First-principles data

crystal, functional, D(E) averaged from about 0.2 eV below to about 0.2 eV above EF [states/eV per atom]
C49 zirconium disilicide, r²SCAN, 0.233